First-principles data

r²SCAN+D3(BJ) gives As substituting for Se (site 2 of 5) in In7GaTe3Se5 (P3m1) (1 in 15) a unit cell dimension a of 4.117 Å, a c-axis lattice parameter of 33.99 Å, an average distance from the dopant site to its 3 nearest neighbors of 2.602 Å and a relative change in mean atomic volume of -0.425 %.
LAK gives KAg$_{3}$ZrSeS$_{3}$ (R3m, rhombohedral) a computed energy band gap of 1.74 eV.
AM05 predicts that VB (P2$_{1}$/m, monoclinic) has a DOS near E$_{F}$ (about ±0.4 eV) of 0.333 states/eV per atom.
PBEsol predicts that HfTa4Ti3Si4 (Amm2) has a V/N of 15.8 Å^3/atom.
vdW-DF-C09 gives TiZrSeO$_{5}$ (Pm, monoclinic) a computed energy band gap of 0.00 eV.
PBEsol predicts that a (100) film of TaCo2Ni (about 9 Å thick, with Cu for the outermost Co) has an electron work function of 4.54 eV.
LDA predicts that the (110) surface of Mg3MoN4 (C2/m) (11.2 Å film) (remark: doubtful: it includes the strain energy of another functional's geometry) has an E$_{surf}$ of 1.92 J/m².
PBEsol gives a (11-20) slab of BaHfAs$_{2}$ (P6$_{3}$/mmc, hexagonal) (slab thickness = 10.0 Å) an electron work function of 3.44 eV.
SCAN+rVV10 predicts that the (110) surface of NiWO4 (P2/c) (10.6 Å film) (remark: not the ground state) has a largest on-site spin moment of 1.670 μB.
PBEsol predicts that a (010) slab of NbV$_{2}$W$_{3}$Mo$_{6}$ (Cmmm, orthorhombic) (slab thickness = 14.0 Å) has an E$_{surf}$ of 3.83 J/m².
PBEsol gives La$_{2}$OSe$_{2}$ (Cmcm, orthorhombic) an electron effective mass m* of 0.53 mₑ.
r2SCAN gives a (100) slab of ScMnRuSi$_{2}$ (I-4m2, tetragonal) (slab thickness = 7.7 Å) an E$_{surf}$ of 2.15 J/m².
HSE06 gives SrCa$_{2}$CuF$_{8}$ (P-1, triclinic) (remark: doubtful) a computed max. energy gap near E$_{F}$ of 5.409 eV.
r²SCAN+D3(BJ) gives neutral $\mathrm{Ta_{Zr}}$ in ZrTaSeTe$_{3}$ (P3m1, trigonal) (supercell size: 24 atoms, reference: pure elements) a formation energy E$_{f}$ of 2.11 eV.
PBEsol gives a (101) slab of Ti$_{5}$Rh$_{4}$Pt (P4/mmm, tetragonal) (slab thickness = 11.4 Å) an E$_{surf}$ of 2.39 J/m².
PBEsol+DMFT predicts that WCo$_{7}$Rh (Imm2, orthorhombic) has a computed energy band gap of 0.00 eV.
mBEEF predicts that neutral $\mathrm{Al_{i}}$ in InAlS$_{3}$ (C2/m, monoclinic) (30-atom supercell) has a net spin magnetisation per cell of 0.999 μB and a largest on-site spin moment of 0.153 μB.
r2SCAN gives Ba$_{2}$Pt$_{6}$GeAs (R-3m, rhombohedral) a unit cell dimension a of 6.713 Å, a c-axis lattice parameter of 16.71 Å, a volumetric mass density of 12.17 g/cm³, an average distance from each atom to its closest neighbor of 2.624 Å and a minimum atomic pair distance r$_{min}$ of 2.449 Å.
HSE06 predicts that P substituting for Te (next to 1 Ca and 5 La) in CaLa4Te5 (I4/m) (1 in 15) (remark: doubtful: it includes the strain energy of another functional's geometry) has a ΔE$_{sub}$ of -0.30 eV.
HSE12s predicts that $\mathrm{Ag_{Ni}}$ in Fe$_{2}$Co$_{3}$Pt$_{2}$Ni (C2, monoclinic) (1 out of 4) (remark: doubtful: the cells may be in different spin or electronic states, so their differences needn't come from the stated change) has a DOS near E$_{F}$ (about ±0.4 eV) of 0.287 states/eV per atom, a DOS spin polarization near E$_{F}$ of -29.18 %, a net spin magnetisation per cell of 56.55 μB and a largest on-site spin moment of 3.545 μB.
PBEsol gives CsF$_{2}$ (I4/mmm, tetragonal) a computed energy band gap of 0.00 eV.
PBEsol gives $\mathrm{Ni_{Rh}}$ (13-fold site) in Mg$_{5}$Rh$_{6}$P (C2/m, monoclinic) (1 out of 12) a DOS near E$_{F}$ (about ±0.4 eV) of 0.352 states/eV per atom.
HSE06 predicts that a (110) slab of SnTe$_{2}$ (Pa-3, cubic) (slab thickness = 7.9 Å) (remark: doubtful: the cells may differ in a second way, such as a distortion that only some of them made, so their differences needn't come from the stated change) has a computed energy band gap of 0.29 eV.
PET-OMat-S+D3(BJ) (machine-learned potential) gives ordered W$_{0.4}$Mo$_{0.6}$S$_{0.8}$Se$_{1.2}$ (Cm, monoclinic) a V/N of 18.9 Å^3/atom.
r2SCAN gives Ru2Ni3Al3Si2 (Amm2) a V/N of 12.0 Å^3/atom.
PBEsol predicts that Ag$_{7}$Cu$_{2}$ (R-3, rhombohedral) has a DOS near E$_{F}$ (about ±0.2 eV) of 0.269 states/eV per atom.
PBEsol predicts that a (110) slab of ScHfIrPd (F-43m, cubic) (slab thickness = 6.9 Å) has an electron work function of 4.00 eV.
HSE06 predicts that $\mathrm{Pb_{Al}}$ (next to 6 Al, 3 Co, 4 Ir and 1 Pt) in Ir$_{2}$Co$_{2}$PtAl$_{5}$ (P-1, triclinic) (1 out of 15) has a DOS near E$_{F}$ (about ±0.4 eV) of 0.220 states/eV per atom.
r2SCAN gives TaV$_{3}$Ga$_{2}$C$_{2}$ (P3m1, trigonal) a unit cell dimension a of 2.978 Å and a c-axis lattice parameter of 12.96 Å.
LDA gives neutral $\mathrm{P_{i}}$ in ordered In$_{0.4}$Ga$_{0.6}$P$_{0.8}$As$_{0.2}$ (Imm2, orthorhombic) (30-atom supercell) a computed gap between the highest occupied and lowest unoccupied levels of 0.000 eV.
HSE06 predicts that a (11-20) slab of SrRuNiO$_{6}$ (P312, trigonal) (slab thickness = 5.0 Å) has an E$_{vac}$ − E$_{VBM}$ of 7.37 eV.
LDA predicts that $\mathrm{As_{Te}}$ (site 2 of 2) in ordered PtSe$_{1.2}$Te$_{0.8}$ (P-3m1, trigonal) (1 out of 12) has a DOS near E$_{F}$ (about ±0.4 eV) of 0.358 states/eV per atom.